Calculated properties

According to r2SCAN, a (0001)-oriented surface of AsLa<sub>2</sub>LiO<sub>6</sub> (R-3, #148) has a surface energy of 1.05 J/m2.

According to r2SCAN, a (20-21)-oriented surface of Rh<sub>2</sub>Y (P6<sub>3</sub>/mmc, #194) has a surface energy of 1.90 J/m2.